DFT results

formula  space group  case  method  remark  result
orthorhombic Y4AsBi2Sb  Cmmm, no. 65  -  rev-vdW-DF2  -  density of states within about 0.4 eV of the Fermi level 0.167 states/eV per atom
monoclinic CsKO2Cl  Cm, no. 8  -  DFT (r2SCAN)  doubtful: the average over energy may be far from the value at the Fermi level itself, and can even change the other way  density of states within about 0.4 eV of the Fermi level 1.051 states/eV per atom
trigonal Zr5VC6  P-3m1, no. 164  at the lattice parameters of Ta5VC6  DFT (r2SCAN)  -  density of states within about 0.4 eV of the Fermi level 0.234 states/eV per atom
monoclinic Al2B4As5P  Cm, no. 8  -  DFT-LDA  -  density of states within about 0.4 eV of the Fermi level 0.087 states/eV per atom
hexagonal Sc2ZnAl3  P63/mmc, no. 194  -  DFT (PBEsol)  -  density of states within about 0.4 eV of the Fermi level 0.697 states/eV per atom; shear modulus (Hill average) 66.50 GPa; Young's modulus (Hill average) 160.6 GPa; elastic constant C11 188.0 GPa; elastic constant C12 46.72 GPa; elastic constant C13 46.16 GPa
trigonal ZrNb2ReS8  P3m1, no. 156  under biaxial strain of +0.8% in the (0001) plane  DFT-LDA  -  density of states within about 0.4 eV of the Fermi level 0.618 states/eV per atom; largest spin moment on one atom 0.000 μB
hexagonal NiIn  P63/mmc, no. 194  -  hybrid DFT (HSE06)  -  density of states within about 0.4 eV of the Fermi level 0.345 states/eV per atom; highest zone-centre vibration of the computed cell 213.7 cm⁻¹
orthorhombic Ca4Zn4Si3Ge  Imm2, no. 44  -  DFT (PBEsol)  -  density of states within about 0.4 eV of the Fermi level 0.266 states/eV per atom; shear modulus (Hill average) 45.02 GPa; Young's modulus (Hill average) 107.3 GPa; highest zone-centre vibration of the computed cell 331.4 cm⁻¹; energy of mixing from CaZnSi and CaZnGe in the P63/mmc structure 0.322 meV/atom; Poisson's ratio (Hill average) 0.192
monoclinic ordered Cu5Sn0.5Ge0.5  C2/m, no. 12  under an applied pressure of 6 GPa  LDA (VWN)  -  density of states within about 0.4 eV of the Fermi level 0.281 states/eV per atom
tetragonal ordered Zn0.5Cd0.5S  P4/mmm, no. 123  -  r2SCAN+D4  -  density of states within about 0.4 eV of the Fermi level 0.164 states/eV per atom
orthorhombic Ca2IrRhN2  Pmmm, no. 47  -  hybrid DFT (HSE06)  -  density of states within about 0.4 eV of the Fermi level 0.271 states/eV per atom
WPt4Pd  Pmmm  -  r2SCAN+rVV10  -  density of states within about 0.4 eV of the Fermi level 0.825 states/eV per atom
orthorhombic Ba2Ti3MnAs4O2  Fmmm, no. 69  -  DFT (r2SCAN)  -  density of states within about 0.4 eV of the Fermi level 0.416 states/eV per atom; spin polarisation near the Fermi level -21.67 %; largest spin moment on one atom 3.784 μB
orthorhombic NbTaGe  Fmmm, no. 69  -  DFT (PBEsol)  -  density of states within about 0.4 eV of the Fermi level 0.554 states/eV per atom; highest zone-centre vibration of the computed cell 276.7 cm⁻¹
W2SnSe4STe  Cm  -  rVV10  -  density of states within about 0.4 eV of the Fermi level 0.357 states/eV per atom
trigonal LuZr3Al8  P3m1, no. 156  -  HSE12s+SOC  -  density of states within about 0.4 eV of the Fermi level 0.328 states/eV per atom
trigonal Ti3V3Al2C4  P-3m1, no. 164  at the lattice parameters of Ti3Ta3Al2C4  DFT (PBEsol)  -  density of states within about 0.4 eV of the Fermi level 0.480 states/eV per atom
trigonal HfNbMoN3  P312, no. 149  -  optB86b-vdW  -  density of states within about 0.4 eV of the Fermi level 0.243 states/eV per atom
orthorhombic MnIr  Pmma, no. 51  -  hybrid DFT (HSE06)  doubtful: it relaxed to a cell whose proportions differ from the given one's by over 8%  density of states within about 0.4 eV of the Fermi level 0.663 states/eV per atom; largest spin moment on one atom 4.176 μB
Ca2Pd2CoNiP4  C222  -  r2SCAN+rVV10  -  density of states within about 0.4 eV of the Fermi level 0.441 states/eV per atom; spin polarisation near the Fermi level -16.95 %; largest spin moment on one atom 1.370 μB; energy of mixing from CaPdNiP2 and CaPdCoP2 in the I-4m2 structure 4.438 meV/atom
monoclinic Au4SnSiBi4  Pm, no. 6  -  SG4  -  density of states within about 0.4 eV of the Fermi level 0.456 states/eV per atom
orthorhombic ordered Ta2.5Nb0.5S2  Cmmm, no. 65  -  r2SCAN+D3(BJ)  doubtful  density of states within about 0.4 eV of the Fermi level 0.477 states/eV per atom
trigonal GeSn2  P3m1, no. 156  uniaxial ε_[0001] = +4.5%, ε_⊥ = 0  vdW-DF-cx  -  density of states within about 0.4 eV of the Fermi level 0.176 states/eV per atom
orthorhombic Mg3Y6Al2In  Immm, no. 71  applied [010]–[001] shear of +4.5%  DFT-LDA  -  density of states within about 0.4 eV of the Fermi level 0.671 states/eV per atom